{"compound": "zirconium monochloride (0001) surface", "space_group": "R-3m, #166", "system": "sites: 1", "method": "RPA, on RPBE's structures", "ΔE_ads of OOH at the RPA level [eV]": 4.71}